DFT results

Crystal	Space group	Method	D(E) averaged from about 0.2 eV below to about 0.2 eV above E$_{F}$ [states/eV per atom]
Ti$_{3}$Ga$_{5}$	Pmmm	HSE	0.375